We ran MACE-MPA-0 (machine-learned potential) on WMoC (tungsten molybdenum carbide) in Pca2$_1$, orthorhombic (-1.6% [001] uniaxial strain) and found that its E$_{strain}$ is 3.274 meV per atom and its applied uniaxial stress (σ > 0 for tension) is -5.219 GPa.

When SnSi4Ge4C in Cm (+2.25% biaxial strain in the (100) plane, other dimensions held) is calculated with PET-OMat-S (machine-learned potential), the E$_{strain}$ is 10.96 meV per atom and the mean in-plane stress (negative in compression) is 3.643 GPa.

We ran PET-MAD-S 1.6 (machine-learned potential) on Zr$_4$Fe$_2$Pt$_2$SbAs$_3$ in C2, monoclinic (-4.5% (100) biaxial strain, out-of-plane dimension fixed) and found that its E$_{strain}$ is 88.82 meV per atom and its mean in-plane stress (negative in compression) is -18.64 GPa.

When Pt$_2$Al intermetallic in Pmma, orthorhombic (biaxial ε$_∥$ = +1.5%, (001) plane) is calculated with MEAM (force field), the E$_{strain}$ is 7.026 meV per atom and the mean in-plane stress (negative in compression) is 5.186 GPa.